First-principles data

| crystal | symmetry | theory | result |
|---|---|---|---|
| AuTlAs2 | C2/m | r2SCAN | magnetic moment 0.00 μB/atom |
| SnCdNa2Se4 | P2/m, No. 10 | PET-OMAD, Reuss's bound at 300 K (on a structure that the potential relaxed and DFT didn't) | MLIP-predicted bulk modulus (Reuss average) at 300 K 35 GPa |